First-principles data

crystal & symmetry & method & result \\
\hline
orthorhombic GeS$_2$F$_{12}$ & No. 58 & r2SCAN+rVV10 & average Bader charge of Ge 2.80 e; average Bader charge of S 2.81 e; average Bader charge of F -0.70 e \\
monoclinic Y$_6$SbAs$_2$P$_3$ & No. 12 & DFT (r2SCAN) & average Bader charge of Y 1.83 e; average Bader charge of Sb -1.65 e; average Bader charge of As -1.82 e; average Bader charge of P -1.89 e \\
triclinic Ba$_4$VN$_4$ & No. 2 & DFT (r2SCAN) & average Bader charge of Ba 1.19 e; average Bader charge of V 1.85 e; average Bader charge of N -1.66 e \\
tetragonal Ag$_2$RhF$_6$ & No. 136 & DFT (r2SCAN) & average Bader charge of Ag 0.97 e; average Bader charge of Rh 1.86 e; average Bader charge of F -0.63 e \\
orthorhombic YMgSi$_2$ & No. 62 & DFT (r2SCAN) & average Bader charge of Y 1.57 e; average Bader charge of Mg 1.54 e; average Bader charge of Si -1.55 e \\
tetragonal EuZn$_2$Ge$_2$ & No. 139 & DFT (r2SCAN) & average Bader charge of Eu 1.32 e; average Bader charge of Zn 0.13 e; average Bader charge of Ge -0.80 e \\
MgTe2O5 & Pbcn & DFT (r2SCAN) & average Bader charge of Mg 1.78 e; average Bader charge of Te 2.40 e; average Bader charge of O -1.31 e \\
rhombohedral Y$_6$TeO$_{12}$ & No. 148 & DFT (r2SCAN) & average Bader charge of Y 2.24 e; average Bader charge of Te 3.40 e; average Bader charge of O -1.40 e \\
Rb2LiTlTe2 & Ibam & r2SCAN+rVV10 & average Bader charge of Rb 0.77 e; average Bader charge of Li 0.88 e; average Bader charge of Tl 0.25 e; average Bader charge of Te -1.34 e \\
monoclinic Na$_3$AgU$_2$Se$_6$ & No. 12 & r2SCAN+rVV10 & average Bader charge of Na 0.86 e; average Bader charge of Ag 0.42 e; average Bader charge of U 1.96 e; average Bader charge of Se -1.15 e \\
hexagonal SnNbSe$_2$ & No. 187 & DFT (r2SCAN) & average Bader charge of Sn 0.35 e; average Bader charge of Nb 1.39 e; average Bader charge of Se -0.87 e \\
monoclinic Hf$_2$TiPd$_4$Sb$_4$ & No. 6 & DFT (r2SCAN) & average Bader charge of Hf 1.65 e; average Bader charge of Ti 1.31 e; average Bader charge of Pd -0.69 e; average Bader charge of Sb -0.46 e \\
orthorhombic Ti$_5$Pd$_6$Al & No. 71 & DFT (r2SCAN) & average Bader charge of Ti 1.30 e; average Bader charge of Pd -1.36 e; average Bader charge of Al 1.66 e \\
C15H23AlSi & P-1 & r2SCAN+rVV10 & average Bader charge of Al 2.33 e; average Bader charge of Si 2.93 e; average Bader charge of C -0.37 e; average Bader charge of H 0.01 e \\
monoclinic CuCd$_2$NpO$_6$ & No. 12 & r2SCAN+U & average Bader charge of Cu 1.23 e; average Bader charge of Cd 1.34 e; average Bader charge of Np 2.78 e; average Bader charge of O -1.12 e \\
orthorhombic Na$_2$LiAgSe$_2$ & No. 72 & DFT (r2SCAN) & average Bader charge of Na 0.85 e; average Bader charge of Li 0.88 e; average Bader charge of Ag 0.13 e; average Bader charge of Se -1.35 e \\
trigonal LiAg$_4$Cl$_5$ & No. 156 & r2SCAN+rVV10 & average Bader charge of Li 0.90 e; average Bader charge of Ag 0.58 e; average Bader charge of Cl -0.64 e \\
monoclinic ordered Cs$_{0.25}$Rb$_{0.25}$Na$_{0.5}$I & No. 10 & r2SCAN+rVV10 & average Bader charge of Cs 0.79 e; average Bader charge of Rb 0.82 e; average Bader charge of Na 0.88 e; average Bader charge of I -0.84 e \\
rhombohedral LaSc$_2$Ag$_2$In$_2$ & No. 166 & DFT (r2SCAN) & average Bader charge of La 1.46 e; average Bader charge of Sc 1.39 e; average Bader charge of Ag -1.06 e; average Bader charge of In -1.06 e \\
monoclinic C$_{12}$H$_8$N$_6$ & No. 14 & r2SCAN+rVV10 & average Bader charge of C 0.34 e; average Bader charge of H 0.10 e; average Bader charge of N -0.82 e \\
Ca2Pd6Sb3 & P-62m & DFT (r2SCAN) & average Bader charge of Ca 1.45 e; average Bader charge of Pd -0.46 e; average Bader charge of Sb -0.04 e \\
monoclinic ordered Ba$_{1.5}$Sr$_{0.5}$PaN$_3$ & No. 12 & DFT (r2SCAN) & average Bader charge of Ba 1.33 e; average Bader charge of Sr 1.46 e; average Bader charge of Pa 2.48 e; average Bader charge of N -1.73 e \\
tetragonal ordered CaCu$_2$Ge$_{0.5}$Si$_{1.5}$ & No. 115 & DFT (r2SCAN) & average Bader charge of Ca 1.39 e; average Bader charge of Cu -0.40 e; average Bader charge of Ge -0.25 e; average Bader charge of Si -0.32 e \\
C10H9Br4N3Pt & P21/m & r2SCAN+rVV10 & average Bader charge of Pt 0.90 e; average Bader charge of C 0.30 e; average Bader charge of N -1.28 e; average Bader charge of H 0.15 e; average Bader charge of Br -0.36 e \\
CuAgGa2Po2Se2 & C2 & r2SCAN+rVV10 & average Bader charge of Cu 0.31 e; average Bader charge of Ag 0.20 e; average Bader charge of Ga 0.76 e; average Bader charge of Po -0.28 e; average Bader charge of Se -0.73 e \\
monoclinic SrRhZn$_3$ & No. 12 & DFT (r2SCAN) & average Bader charge of Sr 1.38 e; average Bader charge of Rh -1.08 e; average Bader charge of Zn -0.10 e \\
monoclinic CsTlGe$_2$F$_6$ & No. 15 & DFT (r2SCAN) & average Bader charge of Cs 0.93 e; average Bader charge of Tl 0.90 e; average Bader charge of Ge 1.44 e; average Bader charge of F -0.79 e \\
Y3PtGa5 & P-62m & DFT (r2SCAN) & average Bader charge of Y 1.61 e; average Bader charge of Pt -1.69 e; average Bader charge of Ga -0.62 e \\
rhombohedral Ba$_3$Ru$_2$IrO$_9$ & No. 166 & DFT (r2SCAN) & average Bader charge of Ba 1.63 e; average Bader charge of Ru 1.79 e; average Bader charge of Ir 1.53 e; average Bader charge of O -1.11 e \\
Zr12PdZn3 & P4/mmm & DFT (r2SCAN) & average Bader charge of Zr 0.51 e; average Bader charge of Pd -1.95 e; average Bader charge of Zn -1.39 e \\
tetragonal Ca$_3$NbPd$_{12}$ & No. 123 & DFT (r2SCAN) & average Bader charge of Ca 1.33 e; average Bader charge of Nb 1.54 e; average Bader charge of Pd -0.46 e \\
Ba2MnTiO6 & Fm-3m & r2SCAN+U & average Bader charge of Ba 1.57 e; average Bader charge of Mn 2.00 e; average Bader charge of Ti 2.33 e; average Bader charge of O -1.25 e \\